Within HSE06 on r²SCAN geometries, an O atom (neighbours Ga at 1.93 Å (which has 4 O), Ga at 1.99 Å (5 O), Zn at 2.11 Å (5 O), In at 2.17 Å (3 O); 3.02 Å from the defect) at an O vacancy holding one H (charge 0; as H on metal; the missing O was bonded to 1 In and 3 Zn; nearest metals In at 1.6 Å, Zn at 2.2 Å, Zn at 2.3 Å, Zn at 3.0 Å and In at 3.2 Å) in amorphous InGaZnO4 (remark: not checked against measurements; a learned potential made the glass; it may ionize in a larger cell; this form is never the stable one in HSE06) is found to have an isotropic ¹⁷O hyperfine coupling of -45.5 MHz, a principal ¹⁷O hyperfine value (smallest in size) of -36.9 MHz, a principal ¹⁷O hyperfine value (middle in size) of -37.1 MHz and a principal ¹⁷O hyperfine value (largest in size) of -62.5 MHz.